{"formula": "rhombohedral HgCd2Be2Te5", "sg": "R3m", "xc": "PET-OMat-S+D3(BJ) (machine-learned potential)", "remark": "without LO-TO splitting", "highest phonon wavenumber at q = 0 (without LO–TO splitting) [cm⁻¹]": 493}
{"formula": "trigonal TiLiTe2", "sg": "P-3m1", "xc": "r²SCAN", "remark": "without LO-TO splitting", "highest phonon wavenumber at q = 0 (without LO–TO splitting) [cm⁻¹]": 282}
{"formula": "tetragonal MgCa2BaO", "sg": "P4/mmm", "xc": "WC", "remark": "without LO-TO splitting", "highest phonon wavenumber at q = 0 (without LO–TO splitting) [cm⁻¹]": 244}
{"formula": "Nb3Se2", "sg": "I4/mmm", "xc": "rVV10", "remark": "without LO-TO splitting", "highest phonon wavenumber at q = 0 (without LO–TO splitting) [cm⁻¹]": 273}